Sr-Zr co-doped h-BN-like AlN (12.5% Sr, 12.5% Zr of cation sites), constrained to be planar, stress-free, one quasi-random Al36Sr6Zr6N48 cell by r2SCAN+rVV10 (remark: not checked against measurements) → lattice constant a 3.515 Å, lattice constant c 4.308 Å
Pca2₁ Hf₀.₅Zr₀.₅O₂ with 12.5% Y on cation sites and 6.25% F on anion sites, stress-free, one quasi-random Hf14Zr14Y4O60F4 cell by DFT (r2SCAN) (remark: not checked against measurements) → lattice constant a 5.302 Å, lattice constant b 5.093 Å, lattice constant c 5.130 Å
Ca/Sn co-doped rocksalt GaN with 25% Ca and 25% Sn on the cation sites, stress-free, one quasi-random Ga24Ca12Sn12N48 cell by DFT (LDA) (remark: not checked against measurements) → lattice constant a 4.491 Å
rock salt GaN with Fe on 4.17% of the cation sites, stress-free, one quasi-random Ga46Fe2N48 cell by r2SCAN+rVV10 (remark: not checked against measurements) → lattice constant a 4.212 Å
rs-MgO (16-f.u. supercell, 2 Mg replaced with Zn), one quasi-random cell, stress-free, space group Fmmm, pseudocubic axes a ≤ b ≤ c by DFT (LDA) (remark: not checked against measurements) → lattice constant a 4.169 Å, lattice constant b 4.169 Å, lattice constant c 4.169 Å, volume per formula unit 18.11 Å³
polar orthorhombic (Pca21) ZrO2 with Ba on 3.12% of the cation sites and Mo on 3.12% of the cation sites, stress-free, one quasi-random Zr30BaMoO64 cell by DFT (r2SCAN) (remark: not checked against measurements) → lattice constant a 5.346 Å, lattice constant b 5.099 Å, lattice constant c 5.132 Å
w-Zn₀.₆₇Mg₀.₃₃O with 4.17% Se on the anion sublattice, stress-free, one quasi-random Zn32Mg16O46Se2 cell by DFT (LDA) (remark: not checked against measurements) → lattice constant a 3.234 Å, lattice constant c 5.161 Å
Ca- and Nb-codoped o-ZrO₂ (Pca2₁), Ca at 6.25% and Nb at 12.5% of the cation sublattice, stress-free, one quasi-random Zr26Nb4Ca2O64 cell by DFT (LDA) (remark: not checked against measurements) → lattice constant a 5.205 Å, lattice constant b 5.007 Å, lattice constant c 5.044 Å
Mg-Si co-doped h-BN-like GaN (8.33% Mg, 8.33% Si of cation sites), constrained to be planar, clamped to the wurtzite phase's (0001) plane at 0% biaxial strain, one quasi-random Ga40Mg4Si4N48 cell by DFT-PBEsol (remark: not checked against measurements) → lattice constant a 3.176 Å, lattice constant c 4.966 Å
CoAl [Pm-3m], under a constant hydrostatic pressure of 8 GPa by DFT-PBEsol → lattice constant a 2.788 Å; vs experiment: CoAl (β, B2, CsCl type, Pm-3m) at ambient pressure: a = 2.88 Å (phase in Co-Al-W alloys)
Ge- and Ce-codoped o-ZrO₂ (Pca2₁), Ge at 3.12% and Ce at 3.12% of the cation sublattice, stress-free, one quasi-random Zr30GeCeO64 cell by hybrid DFT (HSE06) (remark: not checked against measurements) → lattice constant a 5.290 Å, lattice constant b 5.059 Å, lattice constant c 5.089 Å
perovskite cell of 8 SrZrO₃ units with 1 of its zirconium atoms replaced by carbon, stress-free, space group P1, pseudocubic axes a ≤ b ≤ c by r2SCAN+rVV10 (remark: not checked against measurements) → lattice constant a 4.088 Å, lattice constant b 4.090 Å, lattice constant c 4.106 Å, volume per formula unit 68.63 Å³, mean bond angle at the anions that join octahedra 153.8 degrees, largest deviation of a cell angle from 90° 1.1 degrees
ZB AlN containing 12.5% indium and 12.5% yttrium (cation basis), stress-free, one quasi-random Al36In6Y6N48 cell by DFT (r2SCAN) (remark: not checked against measurements) → lattice constant a 4.555 Å
wurtzite ZnO with Zr on 2.08% of the cation sites and compensating vacancies on 2.08% of the cation sites, stress-free, one quasi-random Zn46ZrO48 cell by DFT (r2SCAN) (remark: not checked against measurements) → lattice constant a 3.255 Å, lattice constant c 5.152 Å
Sc- and V-codoped o-HfO₂ (Pca2₁), Sc at 3.12% and V at 3.12% of the cation sublattice, stress-free, one quasi-random Hf30ScVO64 cell by DFT (LDA) (remark: not checked against measurements) → lattice constant a 5.184 Å, lattice constant b 4.965 Å, lattice constant c 4.992 Å
ZB ZnO containing 25% sodium and 25% scandium (cation basis), stress-free, one quasi-random Zn24Na12Sc12O48 cell by DFT (r2SCAN) (remark: not checked against measurements) → lattice constant a 4.729 Å